DFT results

With r²SCANh, we obtain for SrSc2SnO6 [R32] (at 12 GPa) a computed minimum direct energy gap of 2.616 eV. With DFT-PBEsol, we obtain for AlAgTe2 [No. 164] (+3% isotropic strain within the (0001) plane) (remark: doubtful) an electronic DOS in a window of about ±0.2 eV centered on the Fermi energy of 0.190 states/eV per atom. With non-SCC DFTB (tight binding), we obtain for low cristobalite (SiO2) a total-energy difference E − E_C2/c of 2.98 meV per atom. Calculations on TaBiSe4 [No. 65] with DFT-PBEsol yield a V/N of 27.5 Å3/atom. Calculations on ordered Sn0.5Si0.5O2 [No. 22] (-2% isotropic strain within the (001) plane) with rigid-ion Morse (force field) yield a V/N of 17.9 Å3/atom. Calculations on Hf2LaNaO6 [No. 123] with DFT-PBEsol (remark: doubtful) yield a directionally averaged hole effective mass (harmonic mean) of 1.280 mₑ. Calculations on Pb2SnHfO6 [P4/mmm] with PBE0@PBE yield a computed minimum direct energy gap of 4.317 eV. With DFT-PBEsol, we obtain for rock-salt CsBr [Fm-3m] (remark: doubtful) a directionally averaged hole effective mass (harmonic mean) of 1.389 mₑ. Calculations on MoTaS4 [No. 187] (-2.4% isotropic strain within the (0001) plane) with DFT (LDA) yield a computed band gap of 0.00 eV. With GFN1-xTB (tight binding), we obtain for WMo3S3Se5 [P3m1] (+3% biaxial strain in the (0001) plane) a directionally averaged hole effective mass (harmonic mean) of 1.171 mₑ, an E_strained − E_unstrained of 17.65 meV per atom and a direction-averaged in-plane stress σip (positive for tension) of 4.797 GPa. Calculations on SnSi3C4 [P3m1] with DFT-PBE (remark: doubtful: it includes the strain energy of another functional's geometry) yield an E_f of 0.17 eV/atom. Calculations on WZ InP (-2% isotropic strain within the (0001) plane) with WC yield an E_strained − E_unstrained of 9.133 meV per atom and a direction-averaged in-plane stress σip (positive for tension) of -2.938 GPa.